First-principles data

- the reaction CHCHC(O)CCHC* + O* → CCHC(O)CCHC* + OH* on Mo(110): optB88-vdW//rev-vdW-DF2 (remark: the same calculation in rev-vdW-DF2 missed its lab check) activation barrier from the separately adsorbed reactants 1.64 eV
- surface reaction RhF<sub>6</sub>(ads) + B(ads) → RhF<sub>5</sub>(ads) + BF(ads) on Rh(111): optB88-vdW//rev-vdW-DF2 (remark: the same calculation in rev-vdW-DF2 missed its lab check) activation barrier from the separately adsorbed reactants 0.49 eV
- surface reaction CH<sub>2</sub>NC(ads) + O(ads) → CHNC(ads) + OH(ads) on Ru(0001): rev-vdW-DF2 (remark: this method missed its lab check) activation barrier from the separately adsorbed reactants 1.63 eV
- reaction Ni(iPr-amd)* + H* → Ni* + HiPr-amd* on Ni-terminated δ-Ni2Si(100) (axes b < a < c), HiPr-amd: N,N'-diisopropylacetamidine, iPr-amd: N,N'-diisopropylacetamidinate: r2SCAN+rVV10//rev-vdW-DF2 (remark: the same calculation in rev-vdW-DF2 missed its lab check; the saddle is only one stage's, and another may be higher; DFT didn't follow the whole path) activation barrier from the separately adsorbed reactants 1.12 eV
- surface reaction CH<sub>3</sub>N(C)CH<sub>2</sub>(ads) + O(ads) → CH<sub>3</sub>N(C)CH(ads) + OH(ads) on W(110): r2SCAN+rVV10//rev-vdW-DF2 (remark: the same calculation in rev-vdW-DF2 missed its lab check) activation barrier from the separately adsorbed reactants 1.52 eV
- surface reaction Ti(CH<sub>3</sub>)Cl<sub>3</sub>(ads) + SiI<sub>3</sub>(ads) → Ti(CH<sub>3</sub>)Cl<sub>2</sub>(ads) + SiClI<sub>3</sub>(ads) on Si-terminated C54 TiSi<sub>2</sub>(111): r2SCAN+rVV10//rev-vdW-DF2 (remark: the same calculation in rev-vdW-DF2 missed its lab check; close to its periodic image, so may depend on the cell's size; further bonds break past the saddle) activation barrier from the separately adsorbed reactants 1.26 eV
- reaction ScCp2Cl* + H* → ScCpCl* + CpH* on Al/Sc-terminated Al3Sc(111): RPBE//rev-vdW-DF2 (remark: DFT didn't follow the whole path; an earlier saddle may be higher) activation barrier from the separately adsorbed reactants 1.19 eV
- reaction Cu(hfac)(cod)* + O* → Cu(CF3C(O)CC(CF3)O)(cod)* + OH* on Cu(111), cod: 1,5-cyclooctadiene, hfac: hexafluoroacetylacetonate: RPBE//rev-vdW-DF2 (remark: the barrier may be too low, as DFT didn't follow the whole path) activation barrier from the separately adsorbed reactants 0.90 eV
- surface reaction C<sub>2</sub>H<sub>5</sub>(ads) + O(ads) → CH<sub>3</sub>CH(ads) + OH(ads) on Pt(111): rev-vdW-DF2 (remark: this method missed its lab check) activation barrier from the separately adsorbed reactants 1.29 eV
- step in which surface-bound Al(CH<sub>3</sub>CH(CH<sub>2</sub>)CH<sub>3</sub>)3 and TiF<sub>4</sub> react to leave Al(CH<sub>3</sub>CH(CH<sub>2</sub>)CH<sub>3</sub>)3F and TiF<sub>3</sub> bound to the aluminum-terminated (110) face of gamma-TiAl: optB88-vdW//rev-vdW-DF2 (remark: the same calculation in rev-vdW-DF2 missed its lab check; a lower path, on which other bonds change too, may exist; a much lower path may exist; further bonds break past the saddle) activation barrier from the separately adsorbed reactants 2.07 eV
- elementary step Al(C<sub>2</sub>H<sub>5</sub>)<sub>3</sub>Br* + TaBr<sub>4</sub>* → Al(C<sub>2</sub>H<sub>5</sub>)<sub>2</sub>Br* + Ta(C<sub>2</sub>H<sub>5</sub>)Br<sub>4</sub>* on Al-terminated Al<sub>3</sub>Ta(110): RPBE//rev-vdW-DF2 (remark: the barrier may be too low, as DFT didn't follow the whole path) activation barrier from the separately adsorbed reactants 2.22 eV
- MoCl<sub>5</sub>* + H* -> MoCl<sub>4</sub>* + HCl* step on the Si-terminated tetragonal MoSi<sub>2</sub>(112) slab: r2SCAN+rVV10//rev-vdW-DF2 (remark: the same calculation in rev-vdW-DF2 missed its lab check; only an estimate, as no saddle converged) activation barrier from the separately adsorbed reactants 2.03 eV